Simulation summary

1. Zr₄Nb₂Ga₃N₃ in #15: r²SCAN average Bader volume of Zr 13.8 Å³, average Bader volume of Nb 14.9 Å³, average Bader volume of Ga 21.5 Å³, average Bader volume of N 11.5 Å³
2. RbNaTcF₆ in #163: r²SCAN electron DOS mass mde 27 m0, conduction band effective density of states Nc at 300 K 3.5e+21 cm⁻³, energy offset of the next same-spin conduction band 0.00 eV, energy offset to the CBM of the other spin channel 1.38 eV, mdh* 27 m0, effective valence band density of states (300 K) 3.5e+21 cm⁻³
3. Rb₃La₂CeTe₆ in #12: r2SCAN+rVV10 electron effective mass along a 14 m0, me* along b 14 m0
4. Sc₆RuGa₅ in #65: r²SCAN compression modulus 96 GPa